Computed values

Within transition-state theory on r²SCAN+rVV10, (2,4-dimethylpentadienyl)(ethylcyclopentadienyl)ruthenium adsorbed on amorphous SiO2 with 4.1 OH/nm² (1.45 nm² periodic slab, gas held at 10 Pa) (remark: not checked against measurements; one patch of a glass that a learned potential made; the slab has a lower form) is found to have a log10 of the fractional coverage of physisorbed or chemisorbed intact molecules in equilibrium with the gas at 250 °C, not counting reactions of -3.4.